Computed values

r2SCAN+rVV10 gives TiO(NO3)2 [#114] a magnetic moment of 0.00 μB per atom.